Simulation summary

Mo(110) (clean) vs. a-SiO$_{2}$ (4.1 OH nm⁻²), initial uptake of MoCl5 after the inhibitor diethyl disulfide (100 Pa; a full layer wherever it stays), under 10 Pa of precursor by transition-state theory on optB88-vdW//r2SCAN+rVV10 (no better than guessing on published processes) (remark: r2SCAN+rVV10 missed its lab check on sticking probabilities; first steps on ideal surfaces, not a film's selectivity; one patch of a glass that a learned potential made; the slab has a lower form; this approach missed its lab check on selectivity; uptake on Mo(110) is rough; uptake on SiO2 may be too low) -> base-10 logarithm of the uptake rate on Mo(110) relative to SiO$_{2}$ at 250 °C 0.0, base-10 logarithm of the uptake rate on Mo(110) relative to SiO$_{2}$ at 400 °C 0.4, base-10 logarithm of the uptake rate on Mo(110) relative to SiO$_{2}$ at 550 °C 1.0